Computed values

reaction TaH3(cyclo[CCHCHCHCH])(Cp)* → TaH3(Cp)* + cyclo[CCHCHCHCH]* on Si-terminated TaSi2(10-12) by harmonic transition-state theory on RPBE//rev-vdW-DF2 (remark: the surface itself rearranges; the barrier may be too low, as DFT didn't follow the whole path) => log10 of the backward rate constant in s⁻¹ (300 °C, per site at unit coverages) 0.7
gas-phase dissociative ionization e⁻ + Si(OMe)3(OtBu) → Si(OMe)2(OtBu) + OCH3⁺ (rearranged) + 2 e⁻ by r2SCAN-D4//ωB97X-D3(BJ) (remark: not checked against measurements) => thermochemical threshold energy at 0 K 12.41 eV
Hf-alloyed CaTiO3 perovskite with 5 Hf on the Ti sublattice per 8 formula units, one quasi-random cell, stress-free, space group P1, pseudocubic axes a ≤ b ≤ c, single domain at 0 K and fixed strain by DFT (LDA) (remark: the same calculation in r2SCAN+rVV10 missed its lab check; the cell is polar, so this may be a frozen ferroelectric's response; r2SCAN+rVV10 overestimates undoped CaTiO3's permittivity) => lowest principal static permittivity 32.6, middle principal static permittivity 36.5, highest principal static permittivity 45.6
orthorhombic ZrAl (Cmcm, #63), Al_Zr–V_Zr defect complex by PBEsol + transition-state theory with r2SCAN vibrations (remark: the same calculation in r2SCAN missed its lab check on diffusion in compounds; its lowest form is Al vacancy plus 2 × Al on Zr's site; a lower path may exist) => log10 of the defect's own diffusion coefficient in cm²/s at 300 °C (along b) -19.3
amorphous InGaZnO4 of low density (5.24 g/cm³), Zn atom (bonded to 4 O; 2.45 Å from the defect) at interstitial H (charge -1; as H on metal; nearest metals In at 1.8 Å, Zn at 2.0 Å, Zn at 2.4 Å, Zn at 2.5 Å and In at 3.2 Å) by DFT-r2SCAN (remark: such values missed their lab check; a learned potential made the glass; usually not the lowest form at this charge) => quadrupole coupling C_Q of ⁶⁷Zn 21.9 MHz, field-gradient asymmetry η 0.83
wurtzite Ga0.75Sc0.25N doped with 8.33% La on the cation sites, stress-free, one quasi-random Ga32Sc12La4N48 cell, uniform polarization reversal through the layered hexagonal structure by DFT-r2SCAN (remark: not checked against measurements) => switching barrier 264.6 meV per formula unit, energy of the reversed state relative to the start, with the dopants left in place 11.9 meV per formula unit, spontaneous polarization (half the charge switched along c) 113.0 μC/cm²
aqueous cleavage of the Si-O bond of SiF-O at a corner of the cage Si4O6, whose other corners bear H (a cluster model of SiO2) by OH⁻, 3 further explicit waters, etchant at 1 mol/L, associative path by LC-ωPBE-D3(BJ)/SMD//B3LYP-D4 (remark: this method missed its lab check) => Gibbs energy of the reactant complex relative to the separated reactants (25 °C) 39.0 kJ/mol, Gibbs energy of the first transition state relative to the separated reactants (Si-O forms and H transfer, 25 °C) 42.6 kJ/mol, Gibbs energy of the intermediate relative to the separated reactants (adduct, 25 °C) -65.6 kJ/mol, Gibbs energy of the second transition state relative to the separated reactants (Si-O breaks, 25 °C) -58.7 kJ/mol, Gibbs energy of the product complex relative to the separated reactants (25 °C) -120.3 kJ/mol
amorphous In-Ga-Zn oxide (In:Ga:Zn = 1:3:2), In atom (neighbours O at 2.12, 2.12, 2.14, 2.15, 2.17 and 2.36 Å; nearest metal Zn at 3.13 Å), defect-free, quenched sample 2 by r2SCAN ΔSCF (remark: not checked against measurements; a learned potential made the glass) => core-level In 3d binding-energy shift (relative to its element's mean in the defect-free film) -0.42 eV